{"formula": "Ru2Co2Zn2SiGe", "sg": "No. 115", "xc": "DFT-PBEsol", "remark": "doubtful", "electronic DOS in a window of about ±0.2 eV centered on the Fermi energy [states/eV per atom]": 0.391}
{"formula": "W4N3", "sg": "No. 139", "xc": "DFT-PBEsol", "electronic DOS in a window of about ±0.2 eV centered on the Fermi energy [states/eV per atom]": 0.681}
{"formula": "Ru3Co", "sg": "Pmm2", "xc": "DFT-PBE", "electronic DOS in a window of about ±0.2 eV centered on the Fermi energy [states/eV per atom]": 1.013, "average band velocity magnitude at EF [10⁵ m/s]": 3.857, "spin polarization around the Fermi energy [%]": 1.99, "largest atomic spin magnetic moment [Bohr magnetons]": 0.444}
{"formula": "Mn2SbCl", "sg": "P3m1", "case": "on the lattice of Mn2AsCl", "xc": "r2SCAN+rVV10", "electronic DOS in a window of about ±0.2 eV centered on the Fermi energy [states/eV per atom]": 0.414, "average band velocity magnitude at EF [10⁵ m/s]": 3.696, "spin polarization around the Fermi energy [%]": -35.48, "largest atomic spin magnetic moment [Bohr magnetons]": 4.214}